{"compound": "hexagonal Rh6B2Sn3Bi2", "space_group": "P-62m, hexagonal", "system": "Rh-site Pd, 1-in-12 replacement", "method": "HSE03", "density of states within about 0.4 eV of the Fermi level [states/eV per atom]": 0.385}
{"compound": "tetragonal Mn3Ni", "space_group": "I4/mmm, tetragonal", "method": "PET-OMat-S (machine-learned potential)", "volume [Å³/atom]": 11}